Sr2InHfO6 (P21/c) by HSE06 => calculated bandgap Eg for a single spin orientation 6.00 eV